Computed values

| Compound | Space group | System | Theory | Remark | Result |
|---|---|---|---|---|---|
| Si(110) slab with H atoms on the remaining surface sites | - | band of the bend of SiH bonded to three Si (mixed with the bend of SiH bonded to Ge and two Si; 4 modes per cell) at the reacting site after the step Cl* + H* → HCl(g) (at two bonded surface atoms (Si-Cl and Ge-H)), 1.3 nm² per periodic cell | r2SCAN+rVV10 | not checked against measurements; this method's intensities are noisy on Si and Ge, and weak ones by twofold or more; the product may have lower forms | out-of-plane IR intensity per cell 2.1 km/mol |
| PH3 adsorbed on β-Si3N4(0001) with 6.0 OH and 6.0 NH per nm² | - | coverage 0.67 per nm², intact | RPBE-D3//r2SCAN+rVV10 | not checked against measurements; the surface is metastable, as it has a lower form | adsorbate binding energy E_b (more negative = stronger binding) -0.28 eV |
| gas-phase dissociative ionization e⁻ + TaF5(NCMe) → TaF5 + MeCN⁺ + 2 e⁻ | - | NCMe: acetonitrile | ωB97M-V//ωB97X-D3(BJ) | not checked against measurements | reaction threshold energy from thermochemistry at 0 K 12.85 eV |
| reaction Ru(cod)(CO)3* → Ru(cod)(CO)2* + CO* on Ru(0001) | - | cod: 1,5-cyclooctadiene | rev-vdW-DF2 | this method missed its lab check; the saddle is mainly another motion than the bond's breaking | energy of the activated complex relative to the reactant in the gas phase -4.05 eV |
| the gas-phase protolysis HfCl4 + HCOOH → Hf(HCOO)Cl3 + HCl | - | - | PBE0-D3(BJ)//ωB97X-D3(BJ) | the same calculation in ωB97M-V missed its lab check on activation energies | activation enthalpy at 298 K relative to the separated reactants on the singlet surface 9.0 kJ/mol |
| B + Xe system (two neutral atoms in free space) | - | best candidate found for the electronic ground state | scalar-relativistic r2SCAN | - | HOMO energy at 0.15 Å -2.37 eV; HOMO energy at 0.2 Å -1.38 eV; HOMO energy at 0.25 Å -2.08 eV; HOMO energy at 0.3 Å -1.69 eV; HOMO energy at 0.35 Å -2.67 eV; HOMO energy at 0.4 Å -2.90 eV |
| bare Rh(111) | - | S atom (bonded to 2 H, and to 2 Rh of the surface) of intact adsorbed H2S, coverage 1.01 per nm² | PBEsol ΔSCF on r2SCAN+rVV10 geometries | not checked against measurements; at best metastable, as a reacted form is lower | S 2p3/2 chemical shift from sulfur bonded to 2 H in the free H2S molecule, vacuum-referenced by adding the adsorbate-free surface's work function -0.78 eV |
| amorphous Ga2O3 with one added Mo atom | - | charge state +5, averaged over the lowest-energy site in each cell | r2SCAN | this method missed its lab check; a learned potential made the glass | nearest-neighbor distance of Mo 1.79 Å |
| amorphous multicomponent oxide with In, Ga and Zn cations in a mole ratio of 4:2:3 | - | O atom (bonded to 2 In and 2 Zn; 3.04 Å from the defect) at an O vacancy holding two H (charge 0; as two H on metals; the missing O was bonded to 2 In and 2 Ga; nearest metals Ga at 1.7 Å, Ga at 2.2 Å, In at 2.4 Å, In at 2.4 Å and Zn at 3.6 Å) | HSE06 on r2SCAN geometries | such values missed their lab check; a learned potential made the glass | ¹⁷O quadrupolar coupling constant C_Q -1.79 MHz |
| wurtzite GaN with Y on 33.3% of the cation sites | - | (0001) film at -3% biaxial strain, one quasi-random Ga32Y16N48 cell | r2SCAN+rVV10 | not checked against measurements | unit-cell parameter a 3.296 Å; c-axis lattice parameter 5.469 Å |
| a-HfO2 slab with 6.7 surface OH per nm² | - | reaction O-H* + HfI4 → O-HfI3* + HI at a full inhibitor layer of bis(dimethylamino)dimethylsilane (bound by SiMe2(NMe2)2 + H* → SiC4H12N* + C2H7N; 1.7 per nm²), in-plane cell area 1.19 nm², pressure of the gas 10 Pa | transition-state theory on rev-vdW-DF2//r2SCAN+rVV10 | not checked against measurements; includes a rearrangement of the surface; one patch of a glass that a learned potential made; other bonds change too; with estimated vibrations | Arrhenius activation energy for product desorption into the gas phase at 250 °C 0.37 eV; log10 of the desorption rate constant of the gaseous product in s⁻¹ at 250 °C 11.9 |
| [1-10] symmetric tilt Σ33(554) GB in body-centred cubic Mo | - | - | PBEsol | not checked against measurements | ideal work of separation 4.69 J/m^2 |
| hydroxylated m-ZrO2(-111) with 4.5 × 10¹⁴ bridging OH/cm² | - | reaction O-H* + Zr(NMe2)4 → O-Zr(NMe2)3* + HNMe2 (Zr(NMe2)4 = tetrakis(dimethylamido)zirconium) at a full inhibitor layer of bis(dimethylamino)dimethylsilane (bound by SiMe2(NMe2)2 + H* → SiC4H12N* + C2H7N; 2.3 per nm²), in-plane cell area 1.33 nm², pressure of the gas 10 Pa | transition-state theory on r2SCAN+rVV10 | not checked against measurements; from a constrained structure, not a true saddle; the reference layer relaxed to a lower form; with estimated vibrations | lg(A/s⁻¹) for the forward reaction of the adsorbed reactant, T = 250 °C 6.8; log10 of the first-order rate constant for reaction of the adsorbed species, in s⁻¹, at 250 °C -41.6 |
| nickel monosilicide | Pnma, orthorhombic | point defect S_i, most stable site, S takes a site of Ni and pushes that atom out, S next to 2 Ni and 4 Si, host Ni displaced off the lattice sites, S taken from H2S with release of H2 | r2SCAN | not checked against measurements | energy of solution ΔE_sol (ZPE not included) 3.78 eV; zero-point-corrected energy of solution ΔE_sol 3.70 eV |
| first transition state in the aqueous oxidation of the Si-Ge bond of SiF3-GeH3 (a cluster model of SiGe) by peracetic acid | - | 3 further explicit waters, etchant at 1 mol/L, multistep oxidation; at this point: Si-O forms and H transfer | B3LYP-D4/C-PCM | - | Si(central)–Ge(leaving) bond length 2.381 Å; magnitude of the imaginary frequency ν‡ 296 cm^-1; Si-O distance (forming bond) 2.092 Å; angle between the forming bond and the leaving-group bond 87 ° |
| gas-phase abstraction reaction of H atoms with Ga(C2H5)3 to give Ga(C2H4)(C2H5)2 and H2 | - | - | transition-state theory with Eckart tunneling on ωB97M-V//ωB97X-D3(BJ) | - | log10(k_∞/cm³ molecule⁻¹ s⁻¹) at 100 °C -14.1; log10(k_∞/cm³ molecule⁻¹ s⁻¹) at 200 °C -13.4; log10(k_∞/cm³ molecule⁻¹ s⁻¹) at 300 °C -13.0; log10(k_∞/cm³ molecule⁻¹ s⁻¹) at 400 °C -12.6 |
| hydrogenated amorphous silicon carbonitride (SiCN:H) with 39% H (modelled as Si36N22C28H54) | - | reaction Si-N + NH3 → Si-NH2 + H-N of one molecule with one Si-N bond, at one 1.72 Å bond picked as typical, with the attacked Si bonded to 3 N and 1 C, and the leaving N to 1 H and 2 Si at angles of 118° and 128° to the bond | PBE0-D3(BJ) on r2SCAN+rVV10 geometries | barely checked against measurements; the glass is a bond-switching model; other bonds change too; probably about 0.2 eV too low, to judge by coupled cluster on molecules; the highest of 2 saddles | TS energy (relative to the isolated molecule and bare glass) 2.85 eV; barrier height from the molecule's lowest-energy configuration adjacent to the bond 2.58 eV |
| heavily phosphorus-doped Si3Ge (P-4m2, doping concentration 3.8 × 10²⁰ cm⁻³, 3.12% of the Ge sublattice) | - | ordered alloy, periodic dopants in charge state q = 0, undoped lattice parameters from r2SCAN, w/o SOC | HSE06 on r2SCAN geometries | this method missed its lab check | optical effective mass of the undoped host in the rigid-band approximation at the same electron concentration 0.422 m_0; unscreened plasma energy E_p for an equal density of conduction electrons in the frozen band structure of the undoped crystal 1.11 eV |
| low-density a-InGaZnO4 model with ρ = 4.75 g·cm⁻³ | - | Zn atom (bonded to 4 O; to 3 O without the defect; 3.82 Å from the defect) at an O vacancy (charge 0; the missing O was bonded to 3 In; nearest metals In at 1.9 Å, In at 2.1 Å, In at 2.4 Å, Ga at 3.3 Å and Ga at 3.6 Å) | r2SCAN | such values missed their lab check; a learned potential made the glass | ⁶⁷Zn quadrupolar coupling constant C_Q 37.0 MHz; quadrupolar asymmetry 0.53 |
| gas-phase reaction [MoCl4]2 → 2 MoCl4 | - | - | ωB97M-V//PBE0-D3(BJ) | not checked against measurements; a ground state's spin is unsure | ΔH_298K of dissociation 48.9 kJ/mol; Gibbs free energy of reaction at 298 K and 1 bar -2 kJ/mol; Gibbs free energy of reaction at 500 K and 1 bar -37 kJ/mol; Gibbs free energy of reaction at 700 K and 1 bar -71 kJ/mol |
| gaseous HfCl3(O2CH) | - | name: trichloro(formato)hafnium | B2GP-PLYP-D3(BJ)//ωB97X-D3(BJ) | not checked against measurements | vertical ionization energy 11.53 eV; ionization energy (adiabatic) 10.60 eV; E(neutral) − E(anion) with both at the neutral equilibrium geometry 0.46 eV; EA_ad 0.95 eV; anion vertical detachment energy 2.46 eV |
| Xe + La system (two neutral atoms in free space) | - | lowest electronic state found, head-on collision, vs. center-of-mass energy | scalar-relativistic CCSD(T) | not checked against measurements | classical turning point at 1 eV 2.769 Å; classical turning point at 3 eV 2.461 Å; classical turning point at 10 eV 2.092 Å; classical turning point at 30 eV 1.754 Å; classical turning point at 1000 eV 0.755 Å; classical turning point at 3000 eV 0.539 Å |
| wurtzite GaN with Y on 8.33% of the cation sites | - | (0001) film at +3% biaxial strain, one quasi-random Ga44Y4N48 cell, lowest unconstrained path found for polarization reversal in 48 formula units | HSE06 on r2SCAN+rVV10 geometries | not checked against measurements | energy barrier for polarization reversal 81.6 meV per formula unit |
| the gas-phase dissociative ionization e⁻ + Ru(C4H6) → Ru⁺ + 1,3-C4H6 + 2 e⁻ | - | ligand: butadiene | ωB97M-V//ωB97X-D3(BJ) | not checked against measurements; unsure, as CCSD(T) disagrees; an atom's spin-orbit lowering may be too small | reaction threshold energy from thermochemistry at 0 K 9.19 eV |